Task: estimate the r2SCAN result for TiOF2 (P-6m2, No. 187) (element: K).
Answer: magnitude of the volume change per added K atom 3.3 Å^3, average K intercalation voltage 2.75 V and K insertion capacity 78 mAh/g